Computed values

Task: estimate the r²SCAN result for the CsI3(001) surface (space group Pnma, orthorhombic) (5.2 Å film).
Answer: E_vac − E_CBM 3.92 eV

Q: What does vdW-DF2 give for the ordered ZnS0.5Te0.5(11-20) surface (space group P3m1, trigonal) (8.1 Å film)?
A: The E_vac − E_CBM is 4.01 eV.

Task: estimate the LDA result for a sheet of BP (space group P6_3/mmc, hexagonal) (3 layers).
Answer: E_vac − E_CBM 5.31 eV

Q: What does HSE06@PBE give for a sheet of SnSSe?
A: The E_vac − E_CBM is 5.17 eV.

Task: estimate the PBE+U result for a (111)-oriented surface of cuprite (Cu2O) (7.3 Å film).
Answer: E_vac − E_CBM 4.17 eV
Experiment gives Cu2O (cuprite, Pn-3m) an electron affinity of 3.3 eV (approximate).

Q: What does GGA-PBEsol give for the InSb(110) surface (11.5 Å film)?
A: The E_vac − E_CBM is 3.98 eV.
In the lab, it shows an electron affinity of 4.59 eV (single crystal, (110) face, photoelectric threshold minus gap).

Task: estimate the GGA-PBE result for a sheet of WMoSe3S (remark: doubtful).
Answer: E_vac − E_CBM 3.52 eV

Task: estimate the HSE result for the (010) surface of CdAs (space group Pbca) (7.8 Å film).
Answer: E_vac − E_CBM 3.62 eV

Task: estimate the HSE06@PBE result for the ZrO2(100) surface (space group Pca2_1, orthorhombic) (5.2 Å film).
Answer: E_vac − E_CBM 2.88 eV
Experiment gives ZrO2 (phase not stated) an electron affinity of 2.5 eV.

Q: What does r²SCAN give for the Li2ClF(110) surface (space group P4/mmm, tetragonal) (21.2 Å film)?
A: The E_vac − E_CBM is 0.76 eV.

Task: estimate the r²SCAN result for the Ga2AlPAs2(100) surface (space group I-4m2, tetragonal) (5.9 Å film).
Answer: E_vac − E_CBM 4.97 eV

Q: What does HSE06@PBE give for the GeSi2N4(010) surface (space group P2_1/m, monoclinic) (5.9 Å film)?
A: The E_vac − E_CBM is 4.20 eV.

Task: estimate the LAK result for the ordered Hg0.8Zn0.2Se(11-20) surface (space group R3m, rhombohedral) (8.5 Å film).
Answer: E_vac − E_CBM 4.48 eV

Q: What does GGA-PBE give for the 2H-SiC(10-10) surface (space group P6_3mc, hexagonal) (16.1 Å film, hydrogen-capped)?
A: The E_vac − E_CBM is 2.37 eV.

Task: estimate the LDA+U result for the FeO(101) surface (space group P4_2/mmc, tetragonal) (4.9 Å film) (remark: not the ground state; doubtful).
Answer: E_vac − E_CBM 5.01 eV

Q: What does GGA-PBEsol give for a sheet of InSbTeSe2 (remark: doubtful)?
A: The E_vac − E_CBM is 4.54 eV.

Task: estimate the revPBE+D3 result for the layered hexagonal AlN(10-10) surface (5.7 Å film).
Answer: E_vac − E_CBM 3.05 eV
Measurements on AlN (P63mc) find an electron affinity of 1.9 eV.

Q: What does LAK give for the ordered Hg0.25Zn0.75S(010) surface (space group Cm, monoclinic) (5.8 Å film)?
A: The E_vac − E_CBM is 3.66 eV.

Task: estimate the r2SCAN+D3(BJ)-ATM result for a sheet of In3TeSeS (space group Cm, monoclinic) (1 layer) (remark: doubtful).
Answer: E_vac − E_CBM 4.12 eV

Q: What does r2SCAN+rVV10 give for a sheet of Sb2SSeTe (space group R3m, rhombohedral) (3 layers) (remark: doubtful)?
A: The E_vac − E_CBM is 4.52 eV.

Q: What does r²SCAN give for silicon on the boron site in a sheet of BN (6.25% Si) (remark: doubtful)?
A: The E_vac − E_CBM is 2.38 eV.

Task: estimate the PBE0@PBE result for a sheet of Bi3SbTe6.
Answer: E_vac − E_CBM 4.04 eV

Q: What does r²SCAN give for the InGa2P3(10-10) surface (space group P6_3mc, hexagonal) (3.4 Å film)?
A: The E_vac − E_CBM is 3.25 eV.

Q: What does LDA give for the GeSe2(110) surface (space group I-42d, tetragonal) (15.0 Å film)?
A: The E_vac − E_CBM is 4.98 eV.